1. YRhP (space group Pnma): PBE formation energy from the elements -1.26 eV atom⁻¹
2. BeNi6V (space group P4/mmm, No. 123): r2SCAN volume 10.3 Å³/atom